DFT results

Calculations on zirconium(IV) oxide (ZrO2) (space group No. 29) (polar orthorhombic phase (b < c < a), resolved shear on (001) in [010], other stresses zero) with r²SCAN yield an interatomic distance of the most elongated Zr-O neighbor pair at 0% applied shear strain of 2.263 Å, an interatomic distance of the most elongated Zr-O neighbor pair at 1.4% applied shear strain of 2.276 Å, an interatomic distance of the most elongated Zr-O neighbor pair at 3.5% applied shear strain of 2.299 Å, an interatomic distance of the most elongated Zr-O neighbor pair at 5.2% applied shear strain of 2.322 Å, an interatomic distance of the most elongated Zr-O neighbor pair at 6.1% applied shear strain of 2.335 Å and an interatomic distance of the most elongated Zr-O neighbor pair at 7% applied shear strain of 2.348 Å.